1. gaseous PtF4, name: platinum tetrafluoride: ωB97M-V//ωB97X-D3(BJ) Pt 5d share of the extra electron's orbital in the relaxed anion 68 %, F 2p share of the extra electron's orbital in the relaxed anion 32 %, root-mean-square radius of the extra electron's orbital in the relaxed anion 1.4 Å
2. alpha-quartz silica, Cu-on-Si substitution, Q = +1, S = 2, ~C2: r2SCAN on HSE06 geometries (remark: a lower, rearranged state exists) net spin on all the Cu atoms 0.95 electrons, net spin on all the O atoms 3.08 electrons, net spin on all the Si atoms -0.03 electrons
3. non-crystalline SiC hydrogenated to 42 at.% H (cell formula Si₄₀C₄₄H₆₀), reaction Si-Si + HCl → Si-Cl + H-Si of one molecule with one Si-Si bond, one scissile bond of 2.4 Å chosen for a low-energy transition state, 3 C and 1 Si around the attacked Si, 3 C and 1 Si around the leaving Si at 96°, 101° and 118° to the scissile bond: PBE0-D3(BJ) on r2SCAN+rVV10 geometries (remark: barely checked against measurements; the glass is a bond-switching model; probably about 0.2 eV too low, to judge by coupled cluster on molecules) transition-state energy (relative to the free gas and the empty glass) 0.35 eV, activation barrier (from the molecule's lowest state beside the bond) 0.66 eV
4. aqueous cleavage of the Si-O bond of Si(CH3)2(CH2OC(O)(C(CH3)(=CH2)))-OCH2CH3 by acid hydrolysis with H3O⁺, with 3 extra explicit water molecules and 1 M etchant, via an associative route: B3LYP-D4/C-PCM (remark: this method missed its lab check) Gibbs energy rise at 25 °C (between the two points that set ωB97M-V's barrier) 72.7 kJ/mol
5. InGaZnO₄ (amorphous, low density, 5.53 g/cm³), H atom (neighbours Ga at 1.61 Å (which has 4 O), Zn at 1.71 Å (4 O); nearest O at 2.35 and 2.68 Å) at interstitial H (charge -1; as H on metal; nearest metals Ga at 1.6 Å, Zn at 1.7 Å, Ga at 3.1 Å, Ga at 3.1 Å and Ga at 3.1 Å): LAK on r2SCAN geometries (remark: such values missed their lab check, which had only other elements; a learned potential made the glass; usually not the lowest form at this charge) quadrupole coupling C_Q of ²H 0.087 MHz, field-gradient asymmetry η 0.27
6. BN (boron nitride) (F4̄3m), Ge-on-B substitution, chemical potentials referenced to the elemental phases: r2SCAN with HSE06 band edges (remark: not converged with the cell's size; not checked against measurements) formation energy with Fermi level in mid gap 6.21 eV, most stable charge with Fermi level in mid gap 1 e
7. O adatom on the Al-terminated Al₃Ta(110) surface, 7 O adatoms per cell (10.0 nm⁻²), the most weakly bound one in its preferred site while the rest remain adsorbed: rev-vdW-DF2 (remark: metastable, as a structure with one of the layer's atoms under the surface lies lower) largest displacement of a host atom (in the cell, from all its O atoms together) 0.69 Å, strain energy of the host lattice (in the cell, from all its O atoms together) 2.39 eV
8. the gas-phase dissociative electron attachment e⁻ + NEt2 → CH3CH2NCH2 + CH3⁻, parent molecule: diethylaminyl radical: r2SCAN-D4//ωB97X-D3(BJ) (remark: not checked against measurements) thermochemical threshold energy at 0 K 1.19 eV